DFT results

LaCuOSe (101) [P4/nmm] grown on BaCu2Se2 (001) [Pnma] was studied in r2SCAN+rVV10 with HSE06 band edges, where its VBM of LaCuOSe relative to BaCu2Se2 equals 0.0116 eV and its CBM of LaCuOSe relative to BaCu2Se2 equals 0.946 eV.

SrTiO3 (110) [Pm-3m] grown on Ga2AsP (100) [P-4m2] [zincblende (110)], fit 4 was studied in r2SCAN+rVV10 with HSE06 band edges, where its VBM of SrTiO3 relative to Ga2AsP equals -1.99 eV and its CBM of SrTiO3 relative to Ga2AsP equals -0.413 eV.

Within r2SCAN+rVV10 with HSE06 band edges, ScAuSn (100) [F-43m] grown on OsAs2 (101) [Pnnm] is found to have a VBM of ScAuSn relative to OsAs2 of 0.559 eV and a CBM of ScAuSn relative to OsAs2 of -0.540 eV.

Within r2SCAN+rVV10 with HSE06 band edges, Ca2Ge (011) [Pnma] grown on TiO2 (101) [I41/amd] is found to have a VBM of Ca2Ge relative to TiO2 of 2.95 eV and a CBM of Ca2Ge relative to TiO2 of 0.0496 eV.

Within r2SCAN+rVV10 with HSE06 band edges, MgAl2O4 (110) [Fd-3m] grown on Sb2Se3 (100) [Pnma] is found to have a VBM of MgAl2O4 relative to Sb2Se3 of -2.33 eV and a CBM of MgAl2O4 relative to Sb2Se3 of 3.60 eV.

Within r2SCAN+rVV10 with HSE06 band edges, MgBr2 (0001) [P-3m1] grown on La4Ti3O12 (0001) [R-3] is found to have a VBM of MgBr2 relative to La4Ti3O12 of -1.51 eV and a CBM of MgBr2 relative to La4Ti3O12 of -0.550 eV.

Pnma CaSc2O4(001) on Fm-3m LaP(100) was studied in r2SCAN+rVV10 with HSE06 band edges, where its VBM of CaSc2O4 relative to LaP equals -3.26 eV and its CBM of CaSc2O4 relative to LaP equals 1.86 eV.

CaGa4O7 (100) [C2/c] grown on TiO2 (101) [P42/mnm] was studied in r2SCAN+rVV10 with HSE06 band edges, where its VBM of CaGa4O7 relative to TiO2 equals -0.921 eV and its CBM of CaGa4O7 relative to TiO2 equals 0.189 eV.